crystal; functional; remark; result
Mo2N/AlN(0001); DFT (r2SCAN); -; interfacial energy γ 1.90 J m-2
amorphous Al0.6Ti0.4O1.24N0.31 on GaN; r²SCAN with hybrid band edges; a learned potential made the glass; valence band offset (barrier for holes from GaN into Al0.6Ti0.4O1.24N0.31) 0.455 eV
GaSb/In0.125Al0.875As0.125Sb0.875 heterojunction on GaSb(110); HSE06 with spin–orbit coupling; -; "conduction-band offset (In0.125Al0.875As0.125Sb0.875 minus GaSb) 0.402 eV; valence-band offset (GaSb minus In0.125Al0.875As0.125Sb0.875) 0.406 eV; calculated energy gap of GaSb 0.593 eV; calculated energy gap of In0.125Al0.875As0.125Sb0.875 1.401 eV"
ReB2/AlN(0001); DFT (r2SCAN); -; interfacial energy γ 3.35 J m-2
F-43m InSb(110) on Pna21 BeSiN2(010); r²SCAN+rVV10; -; "work of separation W_sep 0.67 J m-2; shortest interatomic distance across the interface 2.14 Å; interface dipole Δ -0.72 eV"
P3121 GeO2(10-11) covered by Pm-3m MgAu(100); r²SCAN+rVV10; -; shortest interatomic distance across the interface 1.98 Å
Fm-3m ThSe(100) on Pna21 CdP2(100); r²SCAN+rVV10 with HSE06 band edges; this method failed a lab check: a barrier's change between two metals on one substrate; "ΦBn 0.58 eV; ΦBp 1.54 eV"
Ni3B/N-terminated diamond(100); DFT (r2SCAN); -; interfacial energy γ 3.56 J m-2
Fm-3m Al(110) covered by Fm-3m SrF2(110); r²SCAN+rVV10; "an idealized interface; this method failed its lab check"; "ion-relaxed inverse interfacial capacitance Ci⁻¹ -3.8 m²/F; interface contribution to EOT (relaxed ions) -1.3 Å"
Cd(0001)/Li3PO4(010) interface; r²SCAN+rVV10; -; interfacial distance 2.98 Å
P21/c As2Se3(010) covered by I-42m Cu2CdSnTe4(001); r²SCAN+rVV10; -; "work of separation W_sep 0.27 J m-2; shortest interatomic distance across the interface 2.44 Å; interface dipole Δ 0.32 eV"
a-AlO1.09N0.27/WS2 monolayer interface; dielectric-dependent PBE0; "a learned potential made the glass; this method failed its lab check"; calculated electronic band gap of the insulating layer 5.928 eV
Pnma SrCaSi(100) covered by R-3c TeO3(10-11); r²SCAN+rVV10; -; "work of separation W_sep 7.77 J m-2; shortest interatomic distance across the interface 1.70 Å; interface dipole Δ 6.28 eV"
Im-3m Cr(100) deposited on Imma Zn2SnO4(010) [spinel (110)]; r²SCAN+rVV10 with HSE06 band edges; this method failed a lab check: a barrier's change between two metals on one substrate; "ΦBn -0.14 eV; ΦBp 2.96 eV"
P-4m2 AlInAs2(100) [zincblende (110)] on P-4m2 InGaP2(112) [zincblende (110)], fit 4; r²SCAN+rVV10 with HSE06 band edges; not checked against measurements; "valence-band offset (AlInAs2 minus InGaP2) 0.30 eV; conduction-band offset (AlInAs2 minus InGaP2) -0.08 eV"
Cmcm BaPd(010) covered by Pm-3m Ti3AlN(100); r²SCAN+rVV10; -; "work of separation W_sep 1.50 J m-2; shortest interatomic distance across the interface 2.53 Å; work function difference (Ti3AlN minus BaPd) 2.10 eV"